Computed values

When C replacing Mo in 2H-MoTe2 is calculated with r2SCAN+rVV10 (remark: this charge state isn't settled), the nearest-neighbour distance dNN of C (neighbour: Mo), charge +1 is 1.96 Å, the C dopant offset from the lattice site at q = +1 is 2.73 Å, the nearest-neighbour distance dNN of C (neighbour: Mo), charge 0 is 1.96 Å, the C dopant offset from the lattice site at q = 0 is 2.69 Å, the nearest-neighbour distance dNN of C (neighbour: Mo), charge -1 is 1.96 Å and the C dopant offset from the lattice site at q = -1 is 2.65 Å.